Computed values

RPBE ΔSCF on r²SCAN+rVV10 geometries run on bare Mo(110), surface Mo atom (bonded to 10 Mo, and to Ta and Cl of the adsorbate; level with the adsorbate-free surface's top heavy atom; one of 2 alike) beside the adsorbed product of the step TaCl5 → TaCl4* + Cl*, coverage 0.89 per nm² (remark: its lab check passed, but had no case like this; the product may have lower forms) finished: core-level Mo 3d5/2 binding energy (from the Fermi level, calibrated to one measured line) = 227.57 eV, core-level Mo 3d5/2 binding-energy shift (relative to the substrate's own line) = -0.33 eV